DFT results

1. InSb<sub>3</sub>Te<sub>6</sub> (P2<sub>1</sub>/m): r2SCAN+rVV10 net magnetic moment 0.00 μB per atom